DFT results

At the r2SCAN level, Al_Sn in a sheet of SnZrS₂Se₂ (doped with 16.7% aluminum, biaxially strained in-plane by -0.5%) shows a mean density of states in a window of roughly ±0.4 eV centred on E_F of 0.215 states/eV per atom.
According to HSE06, anticotunnite Mg₂Si (010) (slab thickness = 4.2 Å) has a conduction band minimum below the vacuum level of 2.9 eV.